{"compound": "Cs2CdCl2F2", "space_group": "I4/mmm, tetragonal", "method": "HSE06 hybrid DFT", "computed least direct gap [eV]": 5.53}
{"compound": "K2ReH9 (potassium enneahydridorhenate)", "space_group": "P-62m, hexagonal", "method": "r2SCAN meta-GGA", "energy of formation [eV/atom]": -0.33}